Simulation summary

r²SCAN on HSE06 geometries gives the silicon–vacancy complex (Si_Al–V_Al) in corundum (Al2O3) (charge -1, spin 1/2, about C1 symmetry, nucleus: Al with 6 O at 1.83 to 1.97 Å, 1.87 Å from the atom with the most spin) (remark: the isotropic part lacks core polarization) a ²⁷Al Fermi contact coupling A_iso of -22.5 MHz and a ²⁷Al anisotropic hyperfine constant b (A∥ = a + 2b) of 1.02 MHz.
r²SCAN on HSE06 geometries predicts that a native nitrogen interstitial in wurtzite AlN (P6_3mc, No. 186) (charge +1, spin 1, about Cs symmetry, nucleus: Al with 4 N at 1.84 to 1.90 Å, 1.9 Å from the atom with the most spin) (remark: the isotropic part lacks core polarization) has a ²⁷Al Fermi contact coupling A_iso of 24.5 MHz and a ²⁷Al anisotropic hyperfine constant b (A∥ = a + 2b) of 4.40 MHz.